{"compound": "PCl3 on an unpassivated Si(100) wafer surface, p(2×2) with buckled dimers", "system": "coverage 0.85 per nm², reacted: split into P (on Si) and 3 × Cl (on Si), 3 P-Cl bonds opened", "method": "rev-vdW-DF2//r²SCAN+rVV10", "remark": "the same calculation in r2SCAN+rVV10 missed its lab check; other products may be lower", "reaction energy for chemisorption from the gas, with reaction at the surface (negative = exothermic) [eV]": -4.85}